Within r²SCAN, amorphous CoB alloy (atomic ratio Co:B = 82:18) (remark: a learned potential made the glass) is found to have an isochoric specific heat capacity from harmonic phonons at 100 K of 0.227 J g⁻¹ K⁻¹, an isochoric specific heat capacity from harmonic phonons at 150 K of 0.320 J g⁻¹ K⁻¹, an isochoric specific heat capacity from harmonic phonons at 200 K of 0.374 J g⁻¹ K⁻¹, an isochoric specific heat capacity from harmonic phonons at 250 K of 0.408 J g⁻¹ K⁻¹, an isochoric specific heat capacity from harmonic phonons at 300 K of 0.430 J g⁻¹ K⁻¹ and an isochoric specific heat capacity from harmonic phonons at 400 K of 0.456 J g⁻¹ K⁻¹.
a-Si–Ca–O–N (37 at.% Si, 2.4 at.% Ca, 29.1 at.% O and 31.5 at.% N) was studied in r²SCAN+rVV10 (remark: a learned potential made the glass; this method failed its lab check; its conductivities tend to be low), where its κ$_{AF}$ at 600 K equals 1.45 W m-1 K-1.
a-InGeTe (atomic ratio In:Ge:Te = 15:21:64) was studied in r²SCAN+rVV10 (remark: a learned potential made the glass), where its isochoric specific heat capacity from harmonic phonons at 500 K equals 0.216 J g⁻¹ K⁻¹ and its isochoric specific heat capacity from harmonic phonons at 600 K equals 0.217 J g⁻¹ K⁻¹.
a-Ti–Nb–Ta–Bi–O (9.5 at.% Ti, 8.3 at.% Nb, 7.6 at.% Ta, 6.3 at.% Bi and 68.3 at.% O) was studied in r²SCAN+rVV10 (remark: a learned potential made the glass; this method failed its lab check; its conductivities tend to be low), where its κ$_{AF}$ at 100 K equals 0.350 W m-1 K-1, its κ$_{AF}$ at 150 K equals 0.484 W m-1 K-1, its κ$_{AF}$ at 200 K equals 0.582 W m-1 K-1, its κ$_{AF}$ at 250 K equals 0.654 W m-1 K-1, its κ$_{AF}$ at 400 K equals 0.775 W m-1 K-1 and its κ$_{AF}$ at 500 K equals 0.815 W m-1 K-1.
a-Si–B–P–O (16.9 at.% Si, 10.2 at.% B, 6.8 at.% P and 66.1 at.% O) was studied in r²SCAN+rVV10 (remark: a learned potential made the glass), where its isochoric specific heat capacity from harmonic phonons at 100 K equals 0.277 J g⁻¹ K⁻¹, its isochoric specific heat capacity from harmonic phonons at 150 K equals 0.425 J g⁻¹ K⁻¹, its isochoric specific heat capacity from harmonic phonons at 200 K equals 0.554 J g⁻¹ K⁻¹, its isochoric specific heat capacity from harmonic phonons at 250 K equals 0.665 J g⁻¹ K⁻¹, its isochoric specific heat capacity from harmonic phonons at 300 K equals 0.760 J g⁻¹ K⁻¹ and its isochoric specific heat capacity from harmonic phonons at 400 K equals 0.910 J g⁻¹ K⁻¹.
Within r²SCAN+rVV10, amorphous Sb16Te64Se20 (remark: a learned potential made the glass; its conductivities tend to be high) is found to have a minimum thermal conductivity at 300 K (Cahill-Pohl model) of 0.23 W m-1 K-1, a high-temperature limit of the Cahill-Pohl minimum thermal conductivity of 0.23 W m-1 K-1, a longitudinal acoustic velocity of 2.17 km s⁻¹ and a shear-wave velocity V$_S$ of 1.15 km s⁻¹.
Within r²SCAN, amorphous ZrTiNi alloy (atomic ratio Zr:Ti:Ni = 54:24:22) (remark: a learned potential made the glass; this method failed its lab check) is found to have a total thermal conductivity κ$_{tot}$ at 100 K of 1.97 W m-1 K-1, a total thermal conductivity κ$_{tot}$ at 150 K of 2.78 W m-1 K-1, a total thermal conductivity κ$_{tot}$ at 200 K of 3.55 W m-1 K-1, a total thermal conductivity κ$_{tot}$ at 250 K of 4.31 W m-1 K-1, a total thermal conductivity κ$_{tot}$ at 400 K of 6.64 W m-1 K-1 and a total thermal conductivity κ$_{tot}$ at 500 K of 8.22 W m-1 K-1.
Within r²SCAN+rVV10, a-Sn–Ga–Si–O (22.1 at.% Sn, 6.9 at.% Ga, 5.5 at.% Si and 65.5 at.% O) (remark: a learned potential made the glass) is found to have a high-frequency dielectric constant of 3.76 and a static dielectric constant ε$_0$ of 12.2.